Calculations on Sn5HgSe6 (space group C2/m) with DFT-HSE06 (remark: doubtful: it includes the strain energy of another functional's geometry) yield a ΔHf of -0.34 eV per atom. Calculations on Mg2ScZrAu2Ag2 (space group P-4m2) with DFT-r2SCAN yield a unit cell dimension a of 4.754 angstrom, a unit cell dimension c of 6.608 angstrom, a theoretical density of 8.834 g cm⁻³ and a nearest-neighbor distance averaged over all atoms of 2.882 angstrom. Calculations on Li2CdSiS2Te2 (space group Fmm2) with DFT-r2SCAN yield a highest Γ-point phonon frequency of the simulation cell of 468.0 1/cm. With DFT-PBEsol, we obtain for CsKLi2Te2 (space group P4mm) a cell volume per atom of 32.1 Å^3/atom.